At the DFT-PBEsol level, FrAsH [C2/m, No. 12] shows a lowest optical phonon at the zone centre (negative if imaginary) of 37.57 cm⁻¹.
According to MACE-MPA-0 (machine-learned potential), a neutral Ga-site vacancy (12-fold site) in UFeGa₅ [P4/mmm, No. 123] (28-atom cell, from the pure elements) has a formation energy of 1.8 eV.
At the MACE-MPA-0 (machine-learned potential) level, Ti₂PdNi₂ [P4/mbm, No. 127] shows an elastic constant C44 of 51.03 GPa, a Poisson's ratio (Hill average) of 0.348, a longitudinal speed of sound in a polycrystal of 5.236 km/s, a transverse speed of sound in a polycrystal of 2.526 km/s and an elastic Debye temperature of 352.3 K.
According to hybrid DFT (HSE06), the (100) surface of MgAg2TiS4 [I-4] (11.3 Å film) has a computed smallest direct gap of 2.306 eV.
At the optB88-vdW level, Pb substituting for Al (site 2 of 4) in Hf3WAl8 [R3m] (1 in 32) (remark: doubtful: it includes the strain energy of another functional's geometry) shows a substitution energy of 3.2 eV.
According to HSE12s, the (100) surface of MgCu2Zn4 [I4/mmm] (9.5 Å film) has a computed band gap of 0.0 eV.
At the PBEsol+DMFT level, PdPt₂Al [P4/mmm, No. 123] shows a largest lasting moment of a d shell in the paramagnet of 0.057 μB, a largest instantaneous moment of a d shell of 0.787 μB and a mass enhancement of the quasiparticles of 1.030.
According to DFT (r2SCAN), Lu substituting for Cr (3-fold site) in Cr23C6 [Fm-3m] (1 in 23) has a lattice constant a of 10.62 Å, a mean distance from the doped site to its 3 nearest neighbours of 2.293 Å and a change in volume per atom of 4.009 %.